formula  symmetry  system  method  remark  result
Cu₂CdGeSe₂Te₂  Fmm2, #42  As_Te, 1/8 substitution  DFT-PBEsol  -  electronic density of states near the Fermi level (within about 0.4 eV) 0.276 states/eV per atom
Fe₂PtPdNi₂  P4/mmm, #123  -  DFT (r2SCAN)  -  heat of formation -0.09 eV/atom
UPd₂Ge₂  I4/mmm, #139  -  DFT-PBEsol  not the ground state  magnetic moment per atom 0.44 μ_B/atom
Co3PtNi2  -  (001) film, about 10 Å thick, with Cu for the outermost Co  DFT-PBEsol  doubtful  electron spin polarization in an energy window around E_F -71.79 %
Ti₄CuZn  P4/mmm, #123  (110) surface plane, film 10.3 angstroms in thickness  DFT (r2SCAN)  -  electronic density of states near the Fermi level (within about 0.2 eV) 1.154 states/eV per atom
Ga2SSeTe  Cm  -  optB86b-vdW  -  theoretical widest DOS gap near the Fermi level E_F 0.551 eV; theoretical occupied-unoccupied gap 0.551 eV
CaMgGe  Pnma, #62  (001) surface plane, film 12.4 angstroms in thickness  r2SCAN+rVV10  -  ionization energy 2.63 eV
GaAlTe₃  Cc, #9  -  HLE17  -  electron effective mass 0.29 m₀
Ag₂AsS₃  Cm, #8  Cl_S (next to 2 Ag and 2 As), 1/15 substitution  hybrid DFT (HSE06)  doubtful: the cell isn't fully relaxed  substitution energy E_sub -1.47 eV
MnCo₂Ga₈  Cmmm, #65  -  PBEsol+DMFT  -  largest long-lived d-shell local moment in the paramagnetic state 0.828 μ_B; largest instantaneous d-shell magnetic moment 2.092 μ_B; quasi-particle mass in units of the bare band mass 1.457
Nb₃S₄  P6₃/m, #176  Ti_Nb, 1/12 substitution  r2SCAN+SOC  doubtful: it includes the strain energy of another functional's geometry  substitution energy E_sub -0.70 eV
Y3AlO6  R-3  neutral Li interstitial, 40-atom cell, from the pure elements  BLYP  doubtful: it includes the strain energy of another functional's geometry  E_f 2.10 eV
PbSnSTe  P2₁/m, #11  -  HSE12  -  theoretical band gap 0.96 eV
VCu5Al2  Pmmm  neutral Al-on-Cu antisite (next to 8 Cu), 32-atom cell  DFT (LDA)  -  electronic density of states near the Fermi level (within about 0.4 eV) 0.479 states/eV per atom; net μ_spin per cell 0.006 μ_B; largest on-site spin moment 0.947 μ_B
Fe4Ni  R-3m  (10-11) surface, 6.3 Å film  DFT (r2SCAN)  -  work function Φ 4.29 eV
CoNi₂InSb  P6̄m2, #187  (112̄0) surface plane, film 6.2 angstroms in thickness  SevenNet-0 (machine-learned potential)  -  surface energy γ 1.05 J m⁻²